Calculated properties

Within DFT (r2SCAN), CuAu2Zn3 [Cmmm] is found to have an average imaginary part of the interband relative permittivity (800–2500 nm) of 19.

PdAg₂Au₄ [Cmmm, orthorhombic] was studied in DFT (r2SCAN), where its average imaginary part of the interband relative permittivity (800–2500 nm) equals 18.

Within DFT (r2SCAN), IrPdPt₆ [P4/mmm, tetragonal] is found to have an average imaginary part of the interband relative permittivity (800–2500 nm) of 88.

Within DFT (r2SCAN), Pt2Cu3Au2 [C2/m] is found to have an average imaginary part of the interband relative permittivity (800–2500 nm) of 39.

Within DFT (r2SCAN), Fe3Rh2 [P4/mmm] is found to have an average imaginary part of the interband relative permittivity (800–2500 nm) of 30.

Within DFT (r2SCAN), Sc₂NiGa₃ [Cm, monoclinic] is found to have an average imaginary part of the interband relative permittivity (800–2500 nm) of 34.

WAl₅ [P6₃22, hexagonal] was studied in DFT (r2SCAN), where its average imaginary part of the interband relative permittivity (800–2500 nm) equals 18.

Ba₂In₄GaAl₃ [P4̄m2, tetragonal] was studied in DFT (r2SCAN), where its average imaginary part of the interband relative permittivity (800–2500 nm) equals 27.

Within DFT (r2SCAN), Sc3AgN [P4/mbm] is found to have an average imaginary part of the interband relative permittivity (800–2500 nm) of 21.

Within r²SCAN+rVV10, SrZnSb2 [P4/nmm] is found to have an average imaginary part of the interband relative permittivity (800–2500 nm) of 8.6.

Within DFT (r2SCAN), BaRhIn [P2₁/c, monoclinic] is found to have an average imaginary part of the interband relative permittivity (800–2500 nm) of 26.

Ag₄AuZn₄ [I4/mmm, tetragonal] was studied in DFT (r2SCAN), where its average imaginary part of the interband relative permittivity (800–2500 nm) equals 26.

Within r²SCAN+rVV10, GaSn₄Te₅ [Immm, orthorhombic] is found to have an average imaginary part of the interband relative permittivity (800–2500 nm) of 18.

La₂YRu [Cmcm, orthorhombic] was studied in DFT (r2SCAN), where its average imaginary part of the interband relative permittivity (800–2500 nm) equals 45.

Within DFT (r2SCAN), Y₃RhPt₂In₃ [P6̄2m, hexagonal] is found to have an average imaginary part of the interband relative permittivity (800–2500 nm) of 29.

Within DFT (r2SCAN), HfZr₅Zn₄ [P4/mmm, tetragonal] is found to have an average imaginary part of the interband relative permittivity (800–2500 nm) of 36.